Computed values

Within AM05, Sc4Al2As5Se [#1] (remark: doubtful: it includes the strain energy of another functional's geometry) is found to have an energy of mixing from Sc6As5Se and Al6As5Se in the C2/m structure of 90.64 meV/atom.